Computed values

HSE06+BSE gives CdHfO3 in R-3, #148 (lattice fixed to that of CaHfO3) an index of refraction n at a wavelength of 589 nm accounting for electron-hole attraction of 2.201.
HSE06+BSE predicts that α-AgGaO2 has an index of refraction n at a wavelength of 589 nm accounting for electron-hole attraction of 2.525.